Simulation summary

[r²SCAN+U] cubic titanium vanadium oxide (TiV2O4) (space group Fd-3m, cubic): magnetic moment = 0.00 μB/atom